Calculated properties

[GGA-PBEsol] cobalt platinum palladium silicide (CoPt2PdSi4) (Pm): formation enthalpy = -0.7 eV atom⁻¹
[HSE06+D3(BJ)] hafnium tantalum selenide (Hf2TaSe6) (R-3), under biaxial strain of +1.6% in the (0001) plane, other dimensions fixed: calculated band gap = 0.0 eV
[PET-OMAD-S (machine-learned potential)] W3Ge (Pm-3n): longitudinal sound speed in the polycrystalline material = 4.872 km s⁻¹, S-wave velocity of the polycrystalline material = 2.570 km s⁻¹, θD from elastic constants = 345.7 K
[PET-OMat-S (machine-learned potential)] copper hafnium silicide (Cu2Hf3Si4) (C2/m): bulk modulus = 148 GPa
[r²SCAN] Pb4PtSe2Te3 (I4mm): cell volume per atom = 30 Å3/atom
[r²SCAN] lanthanum iron silicide (LaFeSi) (P4/nmm), -3% biaxial strain parallel to (100): density of states within about 0.2 eV of the Fermi energy = 0.878 states/eV per atom, strain energy Es = 14.40 meV/atom, avg. in-plane stress (+ = tension) = -4.092 GPa
[optB88-vdW] Cl3Si (R-3), -0.8% biaxial strain parallel to (0001) (remark: doubtful): effective mass of electrons = 1.57 mₑ
[HSE] Ag2CuSbSe4 (Fmm2): calculated band gap = 0.0 eV